| Formula | Space group | Method | Remark | Formation energy from the elements [eV atom⁻¹] | expt. |
|---|---|---|---|---|---|
| Ti$_{2}$TaCu$_{3}$ | P2/m, monoclinic | MACE-MPA-0 (machine-learned potential) | - | 0.00 | - |
| YTeF | R$\bar{3}$m, rhombohedral | DFT-HSE06 | - | -2.78 | - |
| Ta$_{2}$TiWC$_{3}$ | R3m, rhombohedral | optB88-vdW | doubtful: it includes the strain energy of another functional's geometry | -0.57 | - |
| Mg$_{6}$Zn$_{2}$N | Fm$\bar{3}$m, cubic | rev-vdW-DF2 | - | -0.27 | - |
| ordered Zr$_{0.5}$Hf$_{0.5}$N | Pmma, orthorhombic | r²SCAN+D3(BJ) | - | -1.95 | - |
| La$_{3}$Ag$_{2}$Al | P$\bar{3}$m1, trigonal | DFT-PBEsol | - | -0.26 | - |
| FePSe | Pmn2$_{1}$, orthorhombic | DFT-HSE06 | - | -0.21 | - |
| PtPd2In | P4/mmm | DFT-PBEsol | - | -0.42 | - |
| PTeS$_{2}$ | P1, triclinic | optB86b-vdW | doubtful: it includes the strain energy of another functional's geometry | -0.10 | - |
| CaGa$_{2}$Sb$_{2}$O$_{7}$ | R32, rhombohedral | MACE-MPA-0 (machine-learned potential) | - | -2.01 | - |
| TiAs$_{2}$O$_{6}$Br$_{2}$ | P$\bar{3}$, trigonal | r²SCAN+D3(BJ) | - | -1.60 | - |
| Ba$_{2}$ZnO$_{3}$ | Immm, orthorhombic | vdW-DF-cx | - | -2.32 | - |
| Mg$_{2}$TiO$_{4}$ (dimagnesium titanate) | Pbam, orthorhombic | vdW-DF-cx | doubtful: it includes the strain energy of another functional's geometry | -3.02 | Mg2TiO4 (Fd-3m): formation enthalpy -2164 kJ/mol (298 K) |
| Rb2InBiBr4Cl2 | P1 | DFT-HSE06 | - | -1.35 | - |
| TiTa$_{3}$Si$_{2}$ | Fmm2, orthorhombic | DFT-PBEsol | - | -0.65 | - |
| RhAsS | Pca2$_{1}$, orthorhombic | PET-MAD-S 1.6 (machine-learned potential) | - | -0.75 | - |
| InSbS$_{3}$ | Pmn2$_{1}$, orthorhombic | PET-OMAD-S+D3(BJ) (machine-learned potential) | - | -0.47 | - |
| Ca$_{2}$HgNBi | P4/mmm, tetragonal | TM | - | -0.59 | - |
| BaSrRu$_{4}$Ge$_{2}$AsP | Amm2, orthorhombic | DFT-PBEsol | - | -0.66 | - |
| Cd$_{2}$SnS$_{4}$ | I$\bar{4}$2m, tetragonal | DFT-PBEsol | - | -0.51 | - |
| Zn6SeTe5 | R3 | PBEsol+D3(BJ) | doubtful: it includes the strain energy of another functional's geometry | -0.34 | - |
| InScAl6N8 | P3m1 | DFT-PBEsol | - | -1.24 | - |
| SrScZn2Ga2 | P-3m1 | DFT-HSE06 | doubtful: it includes the strain energy of another functional's geometry | -0.50 | - |
| GaAlNSb | Pmc2$_{1}$, orthorhombic | DFT (LDA) | doubtful: it includes the strain energy of another functional's geometry | -0.36 | - |